Simulation summary

HSE06+D3 run on AlLuCl6 (C2) finished: average distance between Cl and its 2 nearest neighbours = 2.464 Å
HSE06 run on CsLiSnBr4Cl2 (C2) finished: average distance between Cl and its 2 nearest neighbours = 2.504 Å, average distance between Br and its 2 nearest neighbours = 2.702 Å
r²SCAN run on Zn3AsBr2Cl (Pm) finished: average distance between Cl and its 2 nearest neighbours = 2.299 Å, average distance between Br and its 2 nearest neighbours = 2.582 Å
rVV10 run on Ga4BrCl3 (Cm) finished: average distance between Cl and its 2 nearest neighbours = 2.466 Å, average distance between Br and its 2 nearest neighbours = 2.599 Å